First-principles data

At the GGA-PBE level, a neutral tellurium-site vacancy (V_Te) in Al4BaPbTe8 (#89) (28 atoms per supercell) shows an average displacement of first-nearest-neighbor atoms away from the defect site of -0.248 angstrom and a maximum atomic displacement in the host lattice of 0.407 angstrom.

At the GGA-PBE level, a neutral aluminum-site vacancy (V_Al) (site 3 of 3) in ordered Ga0.5Al0.5As (#1) (24 atoms per supercell) shows an average displacement of first-nearest-neighbor atoms away from the defect site of -0.083 angstrom and a maximum atomic displacement in the host lattice of 0.143 angstrom.

According to GGA-PBE, a neutral N vacancy (site 1 of 4) in Ge3Si3N8 (Imm2) (28-atom cell) has an average displacement of first-nearest-neighbor atoms away from the defect site of 0.011 angstrom and a maximum atomic displacement in the host lattice of 0.165 angstrom.

According to GGA-PBEsol, a neutral indium-site vacancy (V_In) (site 1 of 2) in BiIn2Ni6Sb (#3) (30 atoms per supercell) has an average displacement of first-nearest-neighbor atoms away from the defect site of 0.108 angstrom and a maximum atomic displacement in the host lattice of 0.745 angstrom.

According to GGA-PBEsol, a neutral P vacancy (site 1 of 2) in TaNbP2 (Pc) (32-atom cell) has an average displacement of first-nearest-neighbor atoms away from the defect site of 0.007 angstrom and a maximum atomic displacement in the host lattice of 0.047 angstrom.

At the GGA-PBEsol level, a neutral Cu vacancy in CuP2 (P21/c) (24-atom cell) shows an average displacement of first-nearest-neighbor atoms away from the defect site of -0.032 angstrom and a maximum atomic displacement in the host lattice of 0.172 angstrom.

According to DFT-LDA, a neutral germanium-site vacancy (V_Ge) (next to 4 Ge) in GeSi2 (#156) (36 atoms per supercell) has an average displacement of first-nearest-neighbor atoms away from the defect site of -0.452 angstrom and a maximum atomic displacement in the host lattice of 0.495 angstrom.

At the PBE+D3(BJ) level, a neutral B vacancy (site 1 of 3) in AlB3N2P2 (Cm) (32-atom cell) shows an average displacement of first-nearest-neighbor atoms away from the defect site of -0.578 angstrom and a maximum atomic displacement in the host lattice of 0.670 angstrom.